DFT results

r2SCAN+rVV10 run on RbPaF₆ (space group Cmme, #67) finished: net moment = 0.00 μB per atom